HISS predicts that Cs2HgSiSe4 (I-42m) has an average electron effective mass of 0.34 m_0.
PET-MAD-S 1.6+D3(BJ) (machine-learned potential) gives FrMgI3 (P6_3/mmc) an average volume per atom of 40.9 Å^3/atom.
r2SCAN+D3(BJ) predicts that ScAlO3 (R3c) has an average electronic part of the relative permittivity of 3.912, a long-wavelength refractive index n_∞ averaged over polarisation directions of 1.978 and a n_e − n_o of -0.061.
rVV10+SOC gives MnFeO2 (P4/mmm) a theoretical energy gap of 0.00 eV.
PET-MAD-S 1.6 (machine-learned potential) predicts that CaY3Au4Li4 (Cm) has an average volume per atom of 20.8 Å^3/atom.
hybrid DFT (HSE06) gives V4GaGe (P4/mmm) an average volume per atom of 13.4 Å^3/atom.
PET-OMAD-S (machine-learned potential) predicts that LuAu4 (I4/mmm) has a formation energy from the elements of -0.40 eV/atom.
DFT (LDA) gives LiLa2AuO2Se2 (P-4m2) (+0.8% isotropic strain within the (001) plane) a theoretical energy gap of 1.23 eV.